First-principles data

| Formula | Symmetry | Case | Method | Remark | Result |
|---|---|---|---|---|---|
| Rh3In5GaTe | Fmm2 | - | RPBE | +1.95 eV and +1.51 eV on other faces | E_ads(O) − E_ads(CO) (RPBE) 2.08 eV |
| CaPd9Hg2 | I4/mmm | - | DFT-r2SCAN | - | calculated density 11.78 g/cc; energy relative to competing phases 30 meV/atom; cohesion energy 3.60 eV per atom; DOS(E_F) 0.93 per eV per atom |
| KLiPt4Al8 | R-3m | compare: mixture | LDA against the same mixture relaxed again | - | LDA energy relative to the mixture of competing phases 49 meV/atom |
| NaScSnN2 | P6_3mc | - | r²SCAN+rVV10 | - | E_form -0.9 eV per atom |